trigonal Rb₄WRe₂O₁₂ (rubidium tungsten rhenium oxide) (P-3) by r2SCAN (remark: without LO-TO splitting) => highest zone-center phonon 1010 cm-1
Th2Si(P2O7)3 (P21) by r2SCAN (remark: without LO-TO splitting) => highest zone-center phonon 1286 cm-1
monoclinic Ge1 K4 P4 S12 (C2/c) by r²SCAN+rVV10 (remark: without LO-TO splitting) => highest zone-center phonon 683 cm-1
tetragonal BaZn₂P₂ (barium zinc phosphide) (I4/mmm) by r2SCAN (remark: without LO-TO splitting) => highest zone-center phonon 307 cm-1
rhombohedral CaMgZr₂N₄ (calcium magnesium zirconium nitride) (R-3m) by r2SCAN (remark: without LO-TO splitting) => highest zone-center phonon 649 cm-1
rhombohedral TlAlO₂ (thallium aluminum oxide) (R32) by r2SCAN (remark: without LO-TO splitting) => highest zone-center phonon 875 cm-1
rhombohedral BiI₃ (R-3) by r²SCAN+rVV10 (remark: without LO-TO splitting) => highest zone-center phonon 138 cm-1
orthorhombic CsAgCl₂ (cesium silver chloride) (Cmcm) by r2SCAN (remark: without LO-TO splitting) => highest zone-center phonon 210 cm-1
orthorhombic NaLi₄I₅ (sodium lithium iodide) (Cmc2₁) by r²SCAN+rVV10 (remark: without LO-TO splitting) => highest zone-center phonon 330 cm-1
Ca2IrH5 (I4mm) by r2SCAN (remark: without LO-TO splitting) => highest zone-center phonon 2036 cm-1
orthorhombic Cs3 O4 P1 (Pmmn) by r2SCAN (remark: without LO-TO splitting) => highest zone-center phonon 1022 cm-1
wurtz-stannite Ag₂CdGeS₄ by r2SCAN (remark: without LO-TO splitting) => highest zone-center phonon 385 cm-1
monoclinic RaSrMg₂S₄ (radium strontium magnesium sulfide) (Cm) by r²SCAN+rVV10 (remark: without LO-TO splitting) => highest zone-center phonon 407 cm-1
trigonal C1 La2 N2 O2 (P-3m1) by r2SCAN (remark: without LO-TO splitting) => highest zone-center phonon 2094 cm-1
tetragonal B1 F4 Na1 (I4₁/a) by r2SCAN (remark: without LO-TO splitting) => highest zone-center phonon 1101 cm-1
monoclinic Hf1 S2 Se1 (P2₁/m) by r²SCAN+rVV10 (remark: without LO-TO splitting) => highest zone-center phonon 525 cm-1